Computed values

| Crystal | Case | Functional | Remark | Energy of adsorption before the reaction step (negative if bound) [eV] | Energy change from the separated reactants to the product [eV] |
|---|---|---|---|---|---|
| Si(100)-(2×1), with one H on each dimer atom | etch step (*Si)2(*SiH)SiF + HF(g) → (*Si)2SiF2 + *SiH2 (HF breaking the Si-Si dimer bond; biaxially strained by -2%), 1.14 nm² cell | ωB97M-V//r2SCAN+rVV10 | not checked against measurements | -0.37 | -1.56 |